Computed values

At the r²SCAN level, CoGaGe2 (space group Cmcm) shows a mass density of 7.65 g cm⁻³, an E<sub>hull</sub> (compound itself excluded from the hull) of 167 meV per atom, a cohesive energy E<sub>c</sub> of 3.77 eV per atom and a density of states at the Fermi level of 0.32 per eV per atom.

At the r²SCAN level, As<sub>3</sub>LiSn<sub>2</sub> (space group Cc, No. 9) shows a mass density of 4.82 g cm⁻³, an E<sub>hull</sub> (compound itself excluded from the hull) of -14 meV per atom and a cohesive energy E<sub>c</sub> of 3.03 eV per atom.

At the r²SCAN level, CsSc<sub>3</sub>Te<sub>4</sub> (space group P6<sub>3</sub>/mmc, No. 194) shows a mass density of 5.30 g cm⁻³, an E<sub>hull</sub> (compound itself excluded from the hull) of 38 meV per atom, a cohesive energy E<sub>c</sub> of 4.10 eV per atom and a density of states at the Fermi level of 0.54 per eV per atom.

At the vdW-DF3-opt2 level, SiTe<sub>4</sub>Zr (space group Cmc2<sub>1</sub>, No. 36) shows a mass density of 6.09 g cm⁻³ and an E<sub>hull</sub> (compound itself excluded from the hull) of -3 meV per atom.

According to r²SCAN, La2Pd5Cu5 (space group Cmmm) has a mass density of 9.22 g cm⁻³, an E<sub>hull</sub> (compound itself excluded from the hull) of 18 meV per atom, a cohesive energy E<sub>c</sub> of 4.48 eV per atom and a density of states at the Fermi level of 0.41 per eV per atom.

At the r²SCAN level, Ga<sub>2</sub>La<sub>4</sub>O (space group I4/mmm, No. 139) shows a mass density of 6.06 g cm⁻³, an E<sub>hull</sub> (compound itself excluded from the hull) of 71 meV per atom, a cohesive energy E<sub>c</sub> of 4.69 eV per atom and a density of states at the Fermi level of 0.58 per eV per atom.

According to r²SCAN, Al<sub>2</sub>GeMgN<sub>4</sub> (space group I-42m, No. 121) has a mass density of 3.89 g cm⁻³, an E<sub>hull</sub> (compound itself excluded from the hull) of 38 meV per atom and a cohesive energy E<sub>c</sub> of 5.14 eV per atom.

According to r²SCAN, Ho<sub>2</sub>Ir<sub>3</sub>Ru (space group P6<sub>3</sub>/mmc, No. 194) has a mass density of 15.89 g cm⁻³, an E<sub>hull</sub> (compound itself excluded from the hull) of -19 meV per atom and a density of states at the Fermi level of 0.78 per eV per atom.